Calculated properties

Formula; Symmetry; Method; Remark; net spin moment [μB/atom]
KO4Os; I-4, tetragonal; r2SCAN meta-GGA; the magnetic order is undecided; 0.17